First-principles data

| compound | space group | case | method | remark | valence band maximum below the vacuum level [eV] | lab value |
|---|---|---|---|---|---|---|
| BiSbSe2Te | No. 160 | isolated sheet, 1 ML | LDA | doubtful | 5.89 | - |
| As4S3Se3 | - | sheet | HSE06 | doubtful | 5.67 | - |
| Hf3SSe5 | No. 146 | isolated sheet, number of layers: 2 | rev-vdW-DF2 | - | 5.78 | - |
| TaNbO5 (010) surface | No. 11 | 3.9 Å thick layer | GGA-PBE | - | 6.77 | - |
| Ba2YTaO6 (110) surface | No. 225 | 9.0 Å thick layer | GGA-PBE | - | 5.26 | - |
| HfSSe | No. 12 | isolated sheet, number of layers: 3 | HSE06@PBE | - | 6.23 | - |
| Ge2TeSe | Pmc21 | sheet, 1 layer | PBE0@PBE | - | 4.82 | - |
| GaAlB2N4 (010) surface | No. 8 | 5.7 Å thick layer | PBE0@PBE | - | 6.63 | - |
| Hf2TiS6 | No. 12 | isolated sheet, number of layers: 2 | rSCAN | - | 6.54 | - |
| Ga2SeS | - | neutral S-on-Se antisite in a sheet, 32-atom cell | PBE+D3 | - | 6.06 | - |
| FeCl3 | No. 149 | isolated sheet, 1 ML | rev-vdW-DF2 | - | 7.23 | - |
| In2GaP3 (11-20) surface | No. 156 | 8.1 Å thick layer | optB88-vdW | - | 5.29 | - |
| BiSbTe3 | No. 160 | isolated sheet, number of layers: 2 | PBE0@PBE | doubtful | 5.10 | - |
| MoSeTe | No. 62 | isolated sheet, number of layers: 3 | LDA | - | 5.12 | - |
| beta-CsCl (001) surface | - | 6.9 Å thick layer | PBEsol+D3(BJ) | - | 5.73 | CsCl (Pm-3m): ionisation energy 7.71 eV (photoelectric threshold) |
| B2O3 | No. 167 | isolated sheet, 1 ML | LDA | - | 7.42 | - |